First-principles data

Within PET-OMat-S (machine-learned potential), a vanadium metal(311) slab (space group Im$\bar{3}$m) (5.9 Å slab) is found to have a surface energy of 2.63 J m⁻². As measured, V (bcc, Im-3m) has a mean surface energy of 2.5 J/m².

an ordered Hf$_{0.5}$Zr$_{0.5}$O$_{2}$(001) slab (space group P2$_{1}$/m) (7.1 Å slab) was studied in PBEsol (remark: doubtful: the cells may differ in a second way, such as a distortion that only some of them made, so their differences needn't come from the stated change), where its ionization potential (IP) equals 5.88 eV.